## Ag2CuGeS4 (I-4)
r²SCAN results
real part of the dielectric function at 633 nm: 4.2
Im(ε) at 633 nm: 0.71

## Ga2Sc5Si (I4/mcm)
r²SCAN results
E_form: -0.6 eV per atom

## MgPt2Zn6 (C2/m)
r²SCAN results
Pt-5d N(EF) per eV per Pt atom: 0.13
Zn-3d N(EF) per eV per Zn atom: 0.005

## CoHf3Mn2 (Pmmm)
r²SCAN results
density of states at the Fermi level: 0.61 per eV per atom